When Cs$_3$EuF$_7$ (space group Cm, No. 8) is calculated with r²SCAN, the volume is 24.0 Å³ per atom. We ran r²SCAN with spin–orbit coupling on MgCdGeCl$_6$ (space group P4$_2$nm, No. 102) and found that its valence spin splitting is 0.00 meV and its conduction spin splitting is 46 meV. We ran r²SCAN on YCoGa$_6$ (space group P4/mmm, No. 123) and found that its interband ε2 (3 eV) is 21 and its interband ε2 (5 eV) is 9.3. We ran r²SCAN on HfPdSn (space group P6$_3$mc, No. 186) and found that its permittivity at 633 nm (ε1) is 13 and its permittivity at 633 nm (ε2) is 23. We ran HSE06 on LiNpNSe (space group R$\bar{3}$m, No. 166) and found that its computed least direct gap is 1.88 eV. When CaScPt$_2$Ga$_4$ (space group Amm2, No. 38) is calculated with r²SCAN, the absorption of a small sphere in water (400 to 700 nm) is 17 μm²/μm³ and the absorption of a small sphere in water (700 to 1350 nm) is 6.1 μm²/μm³. When FrPaS3 (space group Pm-3m, cubic) is calculated with r²SCAN+rVV10, the electron effective mass is 4.10 electron masses. When Mg$_2$HfS$_4$ (space group P4$_1$22, No. 91) is calculated with r²SCAN, the elastic constant (C11) is 118 GPa, the elastic constant (C12) is 38.9 GPa, the elastic constant (C13) is 61.4 GPa, the elastic constant (C33) is 93.1 GPa, the elastic constant (C44) is 40.2 GPa and the elastic constant (C66) is 17.6 GPa.